Simulation summary

1. Au₂CuClBr₂ (P3m1, no. 156): r2SCAN+rVV10 (remark: doubtful) density of states within about 0.2 eV of the Fermi level 0.203 states/eV per atom